DFT results

Crystal & Space group & Case & Method & Remark & Result \\
\hline
CrMoN2 & Pmm2 & - & WC & - & density of states within about 0.4 eV of the Fermi energy 0.624 states/eV per atom \\
Al5InGa2N6As2 & Imm2 & - & DFT (PBEsol) & doubtful: the k-mesh, or the interpolation on it, may be too coarse & density of states within about 0.4 eV of the Fermi energy 0.083 states/eV per atom \\
BiInSb2Te6 & Imm2, #44 & neutral vacant Te site (Va_Te) (site 5 of 6), 30-atom host supercell & DFT (PBE) & - & density of states within about 0.4 eV of the Fermi energy 0.465 states/eV per atom \\
RuCoPtNi & P4mm, #99 & substitutional Cu impurity at the Co site (Cu_Co), 25% Cu-doped & r2SCAN meta-GGA & doubtful & density of states within about 0.4 eV of the Fermi energy 1.092 states/eV per atom; spin polarization near the Fermi level -6.28 %; net spin magnetization integrated over the cell 4.848 Bohr magnetons; highest spin moment of any atom 1.939 Bohr magnetons \\
InBP2 & R3m, #160 & - & vdW-DF & - & density of states within about 0.4 eV of the Fermi energy 0.064 states/eV per atom \\
PdIn & Pm-3m & - & DFT (PBE) & - & density of states within about 0.4 eV of the Fermi energy 0.340 states/eV per atom \\
Be2Si2As3P & Pm, #6 & substitutional Ga impurity at the Si site (Ga_Si) (next to 2 As and 2 P), 1 out of 8 & DFT (PBE) & - & density of states within about 0.4 eV of the Fermi energy 0.110 states/eV per atom \\
ordered PtGe0.125Si0.875 & Pm, #6 & substitutional As impurity at the Si site (As_Si) (site 1 of 5), 14.3% As-doped & DFT (PBEsol) & - & density of states within about 0.4 eV of the Fermi energy 0.290 states/eV per atom \\
ZnAg3 & P63/mmc, #194 & - & r2SCAN+D3(BJ) & doubtful & density of states within about 0.4 eV of the Fermi energy 0.337 states/eV per atom \\
TiNbH4 & R-3m, #166 & neutral Nb antisite on the Ti site (Nb_Ti), 24-atom host supercell & r2SCAN meta-GGA & - & density of states within about 0.4 eV of the Fermi energy 0.344 states/eV per atom \\
ordered CdS0.5Se0.5 & R-3m, #166 & neutral Se antisite on the S site (Se_S), 28-atom host supercell & DFT (PBEsol) & - & density of states within about 0.4 eV of the Fermi energy 0.130 states/eV per atom \\
TiPd2Zn & P4/mmm, #123 & - & DFT (PBEsol) & - & density of states within about 0.4 eV of the Fermi energy 0.853 states/eV per atom \\
Ir4Mn3Al & Im-3m & Ge substituting for Mn, 1 in 12 & r2SCAN meta-GGA & - & density of states within about 0.4 eV of the Fermi energy 0.459 states/eV per atom; spin polarization near the Fermi level 94.80 %; net spin magnetization integrated over the cell 45 Bohr magnetons; highest spin moment of any atom 3.682 Bohr magnetons \\
Au4In7Bi & Amm2 & Sn substituting for In (site 5 of 5), 14.3% Sn & r2SCAN+rVV10 & - & density of states within about 0.4 eV of the Fermi energy 0.330 states/eV per atom \\
TaSTe & F-43m, #216 & - & DFT (PBE) & doubtful & density of states within about 0.4 eV of the Fermi energy 0.651 states/eV per atom \\
PbHCl & P63/mmc, #194 & neutral vacant Cl site (Va_Cl), 24-atom host supercell & r2SCAN meta-GGA & - & density of states within about 0.4 eV of the Fermi energy 0.139 states/eV per atom \\